formula & system & functional & remark & result \\
\hline
a-Si$_{3}$N$_{4}$ surface at coverages of 4.3 nm⁻² for NH$_{2}$ and 4.3 nm⁻² for NH & etch step (*N)3Si(OH) + H2O(g) + H2O(g) → (*N)2Si(OH)2 + *NH + H2O(g) (H2O breaking the Si-N back bond, with a second H2O as the proton's relay), attack on the 1.78 Å bond of the Si with pre-reaction bonds to O (1.65 Å) and N (1.73, 1.78, 1.79 Å), in a cell of 1.16 nm² & transition-state theory on RPBE//r2SCAN+rVV10 & r2SCAN+rVV10 missed its lab check on barriers; a higher saddle may lie on the way; its edge-sharing tetrahedra may be unusually reactive; one patch of a glass that a learned potential made; one site of one small amorphous model; the surface is metastable, as it has a lower form & decadic logarithm of the barrier-crossing rate constant in s⁻¹ from the adsorbed state at 25 °C -18.7; decadic logarithm of the barrier-crossing rate constant in s⁻¹ from the adsorbed state at 250 °C -5.8; decadic logarithm of the barrier-crossing rate constant in s⁻¹ from the adsorbed state at 600 °C 1.0 \\
bare MgO(100) & one impact of a neutral 25 eV H atom, incident along the normal, on a line that passes 1.09 Å from O at the top and 1.11 Å from Mg at the top, slab at 0 K, at the moment of the greatest force on the projectile & r2SCAN molecular dynamics & one trajectory, not a mean & net force on the projectile 54.3 eV/Å; projectile–nearest Mg distance 0.80 Å; projectile KE 6.27 eV \\